DFT results

Task: estimate the BEEF-vdW result for a neutral vacant In site (site 2 of 2) in Au12CuIn3 (P4/mmm, no. 123) (vs. pure elements, 32 atoms/cell) (remark: doubtful: it includes the strain energy of another functional's geometry).
Answer: formation energy E_f 0.13 eV